Within transition-state theory on HSE06-D3(BJ)//r2SCAN+rVV10, MoO2Cl2 adsorbed on a full inhibitor layer of ethanol (bound by EtOH + OH* → C2H5O* + H2O; 3.4 per nm²) on amorphous SiO2 with 4.1 OH/nm² (1.45 nm² supercell) (remark: not checked against measurements; one patch of a glass that a learned potential made; the slab has a lower form; with estimated vibrations) is found to have a log10 of the rate constant of molecular desorption in s⁻¹ (250 °C) of 11.1, a log10 of the rate constant of molecular desorption in s⁻¹ (400 °C) of 12.3 and a log10 of the rate constant of molecular desorption in s⁻¹ (550 °C) of 13.0.